| Compound | Space group | Method | Result |
|---|---|---|---|
| orthorhombic Mn2GeS4 | Pnma, #62 | r²SCAN shifted to the HSE06 gap | long-wavelength index of refraction 2.49; optical dielectric constant 6.21; index of refraction at 589 nm 2.66; Δn(λ → ∞) 0.142; optical birefringence at 589 nm 0.184; direct absorption edge (α = 1 μm⁻¹) 2.65 eV |
| monoclinic Rb2Ac2NpS6 | C2/m, #12 | r²SCAN+rVV10 shifted to the HSE06 gap | long-wavelength index of refraction 2.03; optical dielectric constant 4.11; index of refraction at 589 nm 2.10; Δn(λ → ∞) 0.137; optical birefringence at 589 nm 0.165; Abbe number V_d 17 |
| rhombohedral Ba4Mn3ZrO12 | R-3m, #166 | r²SCAN+U shifted to the HSE06 gap | long-wavelength index of refraction 2.20; optical dielectric constant 4.83; index of refraction at 589 nm 2.28; Δn(λ → ∞) 0.094; optical birefringence at 589 nm 0.114; Abbe number V_d 20 |
| monoclinic InTa(PO4)2(SO4) | Cc, #9 | r²SCAN shifted to the HSE06 gap | long-wavelength index of refraction 1.66; optical dielectric constant 2.77; index of refraction at 589 nm 1.69; Δn(λ → ∞) 0.025; optical birefringence at 589 nm 0.029; Abbe number V_d 39 |